* orthorhombic Fe2Pd3Pt3 (Fmm2, #42): r²SCAN (remark: doubtful: it includes the strain energy of another functional's geometry) mixing energy relative to FePd3 and FePt3 in the Pmmm structure -41.62 meV/atom
* orthorhombic Fe2PdPt5 (Fmmm, #69): r²SCAN (remark: doubtful: it includes the strain energy of another functional's geometry) mixing energy relative to FePd3 and FePt3 in the Pmmm structure -27.76 meV/atom